Calculated properties

DFT-HSE06 gives rhombohedral lead zirconate [R3c, no. 161] a formation energy per atom of -2.60 eV/atom.
MS-B86bl predicts that VW [P4/nmm] (remark: doubtful: it includes the strain energy of another functional's geometry) has a formation energy per atom of -0.09 eV/atom.
DFT-HSE06 gives FeAl3 [P42/mnm] a formation energy per atom of -0.08 eV/atom. In the lab, FeAl3 (C2/m) shows a formation enthalpy of -112 kJ/mol.
DFT-PBEsol gives BaAl2Ti2O8 [P-3, no. 147] a formation energy per atom of -3.09 eV/atom.
PET-OMAD-S (machine-learned potential) predicts that ordered Cd0.25Zn0.5Hg0.25Se0.75Te0.25 [Cm, no. 8] has a formation energy per atom of -0.45 eV/atom.
SCAN predicts that Sc6Sn2N [Fm-3m, no. 225] (remark: doubtful: it includes the strain energy of another functional's geometry) has a formation energy per atom of -0.93 eV/atom.
PET-OMat-S (machine-learned potential) predicts that Hf2Zr2CN [Cmmm, no. 65] has a formation energy per atom of -0.98 eV/atom.
DFT-HSE06 gives FrNa2P [Pmmn, no. 59] a formation energy per atom of -0.28 eV/atom.
r2SCAN+rVV10 predicts that Zr2CrZn [P4/mmm, no. 123] (remark: doubtful: a missing or small moment may come from starting with too little spin, or none) has a formation energy per atom of 0.01 eV/atom.
DFT-r2SCAN predicts that Zn5CdSnO8 [Immm, no. 71] has a formation energy per atom of -1.51 eV/atom.
DFT-HSE06 gives Ti2Si5C7 [R3m, no. 160] (remark: doubtful: it includes the strain energy of another functional's geometry) a formation energy per atom of -0.22 eV/atom.
DFT-r2SCAN predicts that Hf6N5 [C2/m, no. 12] has a formation energy per atom of -1.74 eV/atom.
DFT-HSE06 predicts that SrCu2O2 [I4_1/amd, no. 141] has a formation energy per atom of -1.47 eV/atom.
DFT (LDA) gives Sc3BiS6 [P21/m] a formation energy per atom of -1.77 eV/atom.
rev-vdW-DF2 predicts that Te4O4SeS3 [Cm, no. 8] (remark: doubtful: it relaxed to a cell whose proportions differ from the given one's by over 8%) has a formation energy per atom of -0.56 eV/atom.
DFT-HSE06 predicts that Ta7VCr2Rh2 [Cm] has a formation energy per atom of -0.11 eV/atom.
MS1 predicts that HfAuAl [P-6m2] has a formation energy per atom of -0.68 eV/atom.
DFT-r2SCAN predicts that silver(II,III) oxide [P2_1/c, no. 14] (remark: doubtful) has a formation energy per atom of -0.14 eV/atom.
DFT-PBEsol predicts that Ba2SrFe2PbO9 [P-3m1, no. 164] has a formation energy per atom of -1.94 eV/atom.
r2SCAN+D3(BJ) gives a 2D sheet of VMoNbS6 [Cm, no. 8] (1-layer) a formation energy per atom of -1.05 eV/atom.
SOGGA predicts that ordered Hf0.5Zr2.5GaO [Amm2, no. 38] has a formation energy per atom of -1.46 eV/atom.
DFT-r2SCAN predicts that Y3Sc2AlN6 [C2/m, no. 12] has a formation energy per atom of -1.80 eV/atom.
DFT (LDA) predicts that AgZnCdAlS4 [I-4, no. 82] has a formation energy per atom of -0.81 eV/atom.
DFT-PBEsol predicts that Ge4Sn4SeSTe6 [I4mm] has a formation energy per atom of -0.20 eV/atom.
SevenNet-0 (machine-learned potential) gives NaTi2TaO6 [R-3, no. 148] a formation energy per atom of -2.72 eV/atom.
DFT-r2SCAN gives CaLaAgTe3 [P2_1/m, no. 11] a formation energy per atom of -1.46 eV/atom.
DFT-HSE06 predicts that orthorhombic barium orthosilicate has a formation energy per atom of -3.09 eV/atom. Measurements on it find a formation enthalpy of -2284.9 kJ/mol (298 K).
WC gives ZnIn2SnN4 [Pmm2, no. 25] (remark: doubtful: it includes the strain energy of another functional's geometry) a formation energy per atom of 0.03 eV/atom.
SCAN predicts that Mg3Zn4Cd2Se9 [Cm, no. 8] (remark: doubtful: it includes the strain energy of another functional's geometry) has a formation energy per atom of -0.97 eV/atom.
MACE-MPA-0 (machine-learned potential) predicts that a 2D sheet of ZrSn3Se8 [P2/m, no. 10] (1-layer) (remark: doubtful: it includes the strain energy of another functional's geometry) has a formation energy per atom of -0.56 eV/atom.
DFT-HSE06 predicts that MgSiSbAs [I2_12_12_1, no. 24] has a formation energy per atom of -0.24 eV/atom.
DFT-HSE06 predicts that TaIr [Pmma] (remark: doubtful: it includes the strain energy of another functional's geometry) has a formation energy per atom of -0.71 eV/atom.